{"formula": "amorphous WO3 with 4.1 OH per nm² (a model of tungsten's native oxide) versus amorphous SiO2 with 4.1 OH per nm²", "case": "initial uptake of tricarbonyl(trimethylenemethane)ruthenium after the inhibitor (dimethylamino)trimethylsilane (100 Pa; a layer with a one-molecule gap in each cell wherever it stays), precursor at 10 Pa", "xc": "transition-state theory on optB88-vdW//r2SCAN+rVV10 (no better than guessing on published processes)", "remark": "r2SCAN+rVV10 missed its lab check on sticking probabilities; first steps on ideal surfaces, not a film's selectivity; one patch of a glass that a learned potential made; the reference surface relaxed to a lower form; the slab has a lower form; this approach missed its lab check on selectivity; uptake on SiO2 is rough; uptake on oxidised W is rough", "log₁₀ of the uptake-rate ratio of oxidized W to SiO2 at 150 °C": 2.7}